Computed values

At the r2SCAN+rVV10 level, monoclinic TlReOBr₄ [C2/m, #12] shows a number of electrons in occupied 2p states per O atom of 4.7, an oxygen 2p band centre (filled states only, Fermi level at zero) of -5.69 eV, a number of electrons in occupied 4p states per Br atom of 5.2 and a bromine 4p band centre (filled states only, Fermi level at zero) of -3.02 eV.
At the r2SCAN+U+rVV10 level, monoclinic CrK$_3$Rb$_3$Br$_8$ [C2/m, #12] shows a number of electrons in occupied 4p states per Br atom of 5.7 and a barycentre of the filled part of the Br 4p band referenced to the valence band edge E$_v$ of -2.50 eV.
According to r2SCAN meta-GGA, monoclinic AlAuLa$_2$ [P2$_1$/m, #11] has a number of electrons in occupied 5d states per La atom of 2.2, a lanthanum 5d band centre (filled states only, Fermi level at zero) of -1.58 eV, a number of electrons in occupied 4f states per La atom of 0.1, a lanthanum 4f band centre (filled states only, Fermi level at zero) of -1.44 eV, a number of electrons in occupied 5d states per Au atom of 9.5 and a gold 5d band centre (filled states only, Fermi level at zero) of -5.17 eV.
According to r2SCAN meta-GGA, hexagonal Ga$_4$Pd$_2$Ba$_3$ [P-6m2, #187] has a number of electrons in occupied 5p states per Ba atom of 6.0, a barium 5p band centre (filled states only, Fermi level at zero) of -13.70 eV, a number of electrons in occupied 4d states per Pd atom of 9.5, a palladium 4d band centre (filled states only, Fermi level at zero) of -2.94 eV, a number of electrons in occupied 4s states per Ga atom of 1.3 and a gallium 4s band centre (filled states only, Fermi level at zero) of -6.16 eV.
According to r2SCAN meta-GGA, Y2Pt4Ga3Ge [P-4m2] has a number of electrons in occupied 4d states per Y atom of 1.9, an yttrium 4d band centre (filled states only, Fermi level at zero) of -2.82 eV, a number of electrons in occupied 5d states per Pt atom of 8.9, a platinum 5d band centre (filled states only, Fermi level at zero) of -3.96 eV, a number of electrons in occupied 4s states per Ga atom of 1.2 and a gallium 4s band centre (filled states only, Fermi level at zero) of -7.28 eV.
According to r2SCAN meta-GGA, trigonal ZnMn$_8$Ta$_3$ [P3m1, #156] has a number of electrons in occupied 5d states per Ta atom of 4.2, a tantalum 5d band centre (filled states only, Fermi level at zero) of -2.23 eV, a number of electrons in occupied 3d states per Mn atom of 5.8, a manganese 3d band centre (filled states only, Fermi level at zero) of -2.69 eV, a number of electrons in occupied 3d states per Zn atom of 9.9 and a zinc 3d band centre (filled states only, Fermi level at zero) of -7.11 eV.
According to r2SCAN+rVV10, monoclinic InTl$_2$NaCl$_6$ [P2$_1$/c, #14] has a number of electrons in occupied 6s states per Tl atom of 2.0, a barycentre of the filled part of the Tl 6s band referenced to the valence band edge E$_v$ of -2.66 eV, a number of electrons in occupied 6p states per Tl atom of 0.7, a number of electrons in occupied 5s states per In atom of 0.8, a barycentre of the filled part of the In 5s band referenced to the valence band edge E$_v$ of -6.47 eV and a number of electrons in occupied 5p states per In atom of 1.4.
At the r2SCAN meta-GGA level, hexagonal PdHf$_2$P$_2$ [P6$_3$/mmc, #194] shows a number of electrons in occupied 5d states per Hf atom of 3.1, a hafnium 5d band centre (filled states only, Fermi level at zero) of -3.48 eV, a number of electrons in occupied 4d states per Pd atom of 9.0, a palladium 4d band centre (filled states only, Fermi level at zero) of -4.99 eV, a number of electrons in occupied 3p states per P atom of 3.8 and a phosphorus 3p band centre (filled states only, Fermi level at zero) of -4.83 eV.
At the r2SCAN meta-GGA level, TbFe6Ga6 [Immm] shows a number of electrons in occupied 5d states per Tb atom of 2.5, a terbium 5d band centre (filled states only, Fermi level at zero) of -2.79 eV, a number of electrons in occupied 3d states per Fe atom of 6.8, an iron 3d band centre (filled states only, Fermi level at zero) of -2.46 eV, a number of electrons in occupied 4s states per Ga atom of 1.2 and a gallium 4s band centre (filled states only, Fermi level at zero) of -6.62 eV.
At the r2SCAN+rVV10 level, InSbTe3 [P21/m] shows a number of electrons in occupied 5s states per Te atom of 1.8, a tellurium 5s band centre (filled states only, Fermi level at zero) of -11.06 eV, a number of electrons in occupied 5p states per Te atom of 4.3 and a tellurium 5p band centre (filled states only, Fermi level at zero) of -2.55 eV.
At the r2SCAN meta-GGA level, rhombohedral YLa$_2$Sr [R-3m, #166] shows a number of electrons in occupied 5d states per La atom of 2.5, a lanthanum 5d band centre (filled states only, Fermi level at zero) of -0.82 eV, a number of electrons in occupied 4f states per La atom of 0.1, a lanthanum 4f band centre (filled states only, Fermi level at zero) of -0.58 eV, a number of electrons in occupied 4d states per Y atom of 1.8 and an yttrium 4d band centre (filled states only, Fermi level at zero) of -0.81 eV.
At the r2SCAN meta-GGA level, rhombohedral Mg$_9$Y$_2$La [R-3m, #166] shows a number of electrons in occupied 5d states per La atom of 2.9, a lanthanum 5d band centre (filled states only, Fermi level at zero) of -1.24 eV, a number of electrons in occupied 4f states per La atom of 0.1, a lanthanum 4f band centre (filled states only, Fermi level at zero) of -0.75 eV, a number of electrons in occupied 4d states per Y atom of 2.4 and an yttrium 4d band centre (filled states only, Fermi level at zero) of -1.01 eV.